First-principles data

At the r²SCAN level, interstitial F at the Σ7 (321)[-111] symmetric tilt grain boundary in CsCl-type RuAl (solute coverage of 1.0 nm⁻²) (remark: not checked against measurements) shows a minimum E_seg with respect to an equivalent bulk RuAl site (negative if bound) of -2.19 eV.